When neutral antisite Ti on the Li sublattice in LiTi3O6 (R3) (40-site supercell, all Δμ = 0 relative to the elemental phases) is calculated with PBEsol (remark: doubtful), the defect formation energy is -0.38 eV. We ran HISS on the (101) face of Sr5AgZn4 (P4/mmm) (3.7 Å thick layer) and found that its density of states within about 0.2 eV of the Fermi level is 0.708 states/eV per atom.